PBEsol+SOC predicts that Ca$_3$AuIn$_3$Ge$_2$ in P$\bar{6}$2m has a (1/ρ)(dρ/dT) at 300 K of 0.35 % per K, a resistivity ρ at T = 77 K of 4.3 micro-ohm cm, a resistivity of a 8 nm nanowire along the most favorable of the three axes at 300 K of 64 micro-ohm cm, a current-weighted electron mean free path at 300 K of 17 nm, a Drude relaxation time at 300 K of 25 fs and an electronic thermal conductivity from the Wiedemann–Franz law at 300 K of 31 W/m·K.
PBEsol+SOC gives Sr$_2$MgAu$_4$Al$_3$ in P$\bar{4}$m2 a (1/ρ)(dρ/dT) at 300 K of 0.35 % per K, a resistivity ρ at T = 77 K of 8.7 micro-ohm cm, a resistivity of a 8 nm nanowire along the most favorable of the three axes at 300 K of 45 micro-ohm cm, a current-weighted electron mean free path at 300 K of 3.9 nm, a Drude relaxation time at 300 K of 6.4 fs and an electronic thermal conductivity from the Wiedemann–Franz law at 300 K of 18 W/m·K.
r2SCAN meta-GGA predicts that 1T-titanium(IV) telluride has a (1/ρ)(dρ/dT) at 300 K of 0.35 % per K, a resistivity ρ at T = 77 K of 15 micro-ohm cm, a current-weighted electron mean free path at 300 K of 4.6 nm, a Drude relaxation time at 300 K of 9.8 fs, an electronic thermal conductivity from the Wiedemann–Franz law at 300 K of 8.3 W/m·K and a plasma frequency of 2.4 eV.
PBEsol+SOC predicts that Zr2SbP in P63/mmc has a (1/ρ)(dρ/dT) at 300 K of 0.38 % per K, a resistivity ρ at T = 77 K of 3.9 micro-ohm cm, a resistivity of a 8 nm nanowire along the most favorable of the three axes at 300 K of 67 micro-ohm cm, a current-weighted electron mean free path at 300 K of 15 nm, a Drude relaxation time at 300 K of 30 fs and an electronic thermal conductivity from the Wiedemann–Franz law at 300 K of 24 W/m·K.
r2SCAN meta-GGA predicts that Zr$_6$Bi$_2$P in P$\bar{6}$2m has a (1/ρ)(dρ/dT) at 300 K of 0.36 % per K, a resistivity ρ at T = 77 K of 23 micro-ohm cm, a resistivity of a 8 nm nanowire along the most favorable of the three axes at 300 K of 110 micro-ohm cm, a current-weighted electron mean free path at 300 K of 2.1 nm, a Drude relaxation time at 300 K of 6.7 fs and an electronic thermal conductivity from the Wiedemann–Franz law at 300 K of 5.3 W/m·K.
PBEsol+SOC gives HfZrC$_2$ in P4/mmm a (1/ρ)(dρ/dT) at 300 K of 0.52 % per K, a resistivity ρ at T = 77 K of 0.99 micro-ohm cm, a resistivity of a 8 nm nanowire along the most favorable of the three axes at 300 K of 46 micro-ohm cm, a current-weighted electron mean free path at 300 K of 24 nm, a Drude relaxation time at 300 K of 31 fs and an electronic thermal conductivity from the Wiedemann–Franz law at 300 K of 46 W/m·K.
r2SCAN meta-GGA gives YZn$_3$Si in I4mm a (1/ρ)(dρ/dT) at 300 K of 0.36 % per K, a resistivity ρ at T = 77 K of 2.3 micro-ohm cm, a resistivity of a 8 nm nanowire along the most favorable of the three axes at 300 K of 33 micro-ohm cm, a current-weighted electron mean free path at 300 K of 17 nm, a Drude relaxation time at 300 K of 20 fs and an electronic thermal conductivity from the Wiedemann–Franz law at 300 K of 51 W/m·K.
r2SCAN meta-GGA predicts that Zr3Zn3N in Fd-3m has a (1/ρ)(dρ/dT) at 300 K of 0.38 % per K, a resistivity ρ at T = 77 K of 17 micro-ohm cm, a resistivity of a 8 nm nanowire along the most favorable of the three axes at 300 K of 160 micro-ohm cm, a current-weighted electron mean free path at 300 K of 3.0 nm, a Drude relaxation time at 300 K of 10 fs and an electronic thermal conductivity from the Wiedemann–Franz law at 300 K of 5.9 W/m·K.
PBEsol+SOC gives Mg$_3$RhAu$_2$In$_3$ in P$\bar{6}$2m a (1/ρ)(dρ/dT) at 300 K of 0.35 % per K, a resistivity ρ at T = 77 K of 3.6 micro-ohm cm, a resistivity of a 8 nm nanowire along the most favorable of the three axes at 300 K of 30 micro-ohm cm, a current-weighted electron mean free path at 300 K of 11 nm, a Drude relaxation time at 300 K of 11 fs and an electronic thermal conductivity from the Wiedemann–Franz law at 300 K of 41 W/m·K.
r2SCAN meta-GGA gives Y5As4P in I4/m a (1/ρ)(dρ/dT) at 300 K of 0.38 % per K, a resistivity ρ at T = 77 K of 4.4 micro-ohm cm, a resistivity of a 8 nm nanowire along the most favorable of the three axes at 300 K of 140 micro-ohm cm, a current-weighted electron mean free path at 300 K of 27 nm, a Drude relaxation time at 300 K of 43 fs and an electronic thermal conductivity from the Wiedemann–Franz law at 300 K of 19 W/m·K.
r2SCAN meta-GGA predicts that Pt$_5$TlSi in P4/mmm has a (1/ρ)(dρ/dT) at 300 K of 0.35 % per K, a resistivity ρ at T = 77 K of 3.8 micro-ohm cm, a resistivity of a 8 nm nanowire along the most favorable of the three axes at 300 K of 31 micro-ohm cm, a current-weighted electron mean free path at 300 K of 9.1 nm, a Drude relaxation time at 300 K of 13 fs and an electronic thermal conductivity from the Wiedemann–Franz law at 300 K of 41 W/m·K.
r2SCAN meta-GGA gives HfGa2-type TiAl$_2$ a (1/ρ)(dρ/dT) at 300 K of 0.41 % per K, a resistivity ρ at T = 77 K of 1.3 micro-ohm cm, a resistivity of a 8 nm nanowire along the most favorable of the three axes at 300 K of 32 micro-ohm cm, a current-weighted electron mean free path at 300 K of 13 nm, a Drude relaxation time at 300 K of 25 fs and an electronic thermal conductivity from the Wiedemann–Franz law at 300 K of 43 W/m·K.